Calculated properties

Calculations on Ag4 Pd1 Pt1 (space group #47) with EAM (force field) yield a wavenumber of the lowest-lying optical phonon at the Brillouin zone centre (negative if imaginary) of 52.87 cm⁻¹.